First-principles data

Ca3Ga2N4 (space group C2/c), on the lattice of Ca3Al2N4 | PBE | m$_{e}$*: 0.26 mₑ
Y$_{3}$Si$_{6}$N$_{11}$ (space group P4bm) | r2SCAN | theoretical minimum direct band gap: 3.530 eV
PbSnCO (space group P3m1) | rev-vdW-DF2 | average volume per atom: 19.2 Å³/atom
ZnIn2Se4 (space group I-4), +1% biaxial strain in the (001) plane | PET-OMAD-S (machine-learned potential) (remark: without LO-TO splitting) | top zone-centre optical mode: 210 cm-1
C14 Laves phase ThMn$_{2}$, +3% shear strain between [0001] and [1-100] | LDA | theoretical VBM–CBM gap: 0.00 eV
NdOI (space group P4/nmm), at 4 GPa | PBE+D3(BJ) | net magnetization: 1.00 μ_B/atom
β-SnSe, -1% biaxial strain in the (010) plane | rev-vdW-DF2 | lowest optical phonon frequency at Γ (imaginary shown as negative): -32.18 cm-1
TiSSe (space group P6$_{3}$mc) | PBE+D3(BJ) | D$_{calc}$: 4.462 g/cm^3 | average nearest-neighbour interatomic distance: 2.468 Å | lattice parameter a: 3.380 Å | lattice constant c: 11.96 Å | ⟨d⟩ from the Ti site to its 6 NNs: 2.495 Å
BaSrTi2O6 (space group Pmm2), at 3 GPa | PBEsol (remark: doubtful) | harmonic mean of the directional hole effective masses: 1.159 mₑ
ordered Sr$_{0.5}$Ca$_{0.5}$F$_{2}$ (space group R$\bar{3}$m) | PBEsol | lowest optical phonon frequency at Γ (imaginary shown as negative): 115.4 cm-1
WMo3Se3Te5 (space group Pm), +3% biaxial strain in the (001) plane, other dimensions held | r2SCAN+D3(BJ) | average nearest-neighbour interatomic distance: 2.676 Å | shortest Mo nearest-neighbour distance: 2.630 Å | longest Mo bond length in the first coordination shell: 2.993 Å
YSc$_{2}$In$_{3}$N$_{6}$ (space group P4mm), P4mm order with 0% unlike pairs | PET-OMAD-S (machine-learned potential) | energy measured from that of the P4mm ordering with an unlike-pair fraction of 40%: -9.116 meV per atom